cyclo[C(CHC)CHCHCHCH]_ad + O_ad → cyclo[C(CC)CHCHCHCH]_ad + OH_ad on the (110) surface of Mo; harmonic transition-state theory on r²SCAN+rVV10//rev-vdW-DF2 (remark: the same calculation in rev-vdW-DF2 missed its lab check on barriers); log10 of the forward rate coefficient in s⁻¹ per surface site at 200 °C, for unit coverages of the reactants -6.3; log10 of the forward rate coefficient in s⁻¹ per surface site at 300 °C, for unit coverages of the reactants -2.8; log10 of the forward rate coefficient in s⁻¹ per surface site at 400 °C, for unit coverages of the reactants -0.3; log10 kb (s⁻¹ per site, unit coverages) at 300 °C 4.8
CHCHCHCHC(ads) → CHCCHCHC(ads) + H(ads) on the Ru(10-11) surface; harmonic transition-state theory on RPBE//rev-vdW-DF2 (remark: the saddle is mainly another motion than the bond's breaking); log10 k_fwd (s⁻¹) at 200 °C 5.1; log10 k_fwd (s⁻¹) at 300 °C 6.4; log10 k_fwd (s⁻¹) at 400 °C 7.4; log10 kb (s⁻¹ per site, unit coverages) at 300 °C 4.5